Calculated properties

When Au2Si3Bi [C2/m] is calculated with r²SCAN, the formation energy from the elements is 0.04 eV per atom.
When CuRuFeMnTi2 [P4/nmm] is calculated with r²SCAN, the formation energy from the elements is -0.32 eV per atom.
We ran r²SCAN+rVV10 on FeTe2 [C2/m] and found that its formation energy from the elements is -0.06 eV per atom. Experiment gives FeTe2 (Pnnm) a formation enthalpy of -17.2 kcal/mol (298 K).
We ran r²SCAN on Al2B [P-6m2] and found that its formation energy from the elements is 0.20 eV per atom.
When La3Rh4Zn4 [Immm] is calculated with r²SCAN, the formation energy from the elements is -0.63 eV per atom.
We ran r²SCAN on AlCoCr4B4 [Pmm2] and found that its formation energy from the elements is -0.40 eV per atom.
When Ni3Nb2P4 [C2/m] is calculated with r²SCAN+rVV10, the formation energy from the elements is -0.76 eV per atom.
When AuAl5Si4 [Pmm2] is calculated with r²SCAN, the formation energy from the elements is -0.09 eV per atom.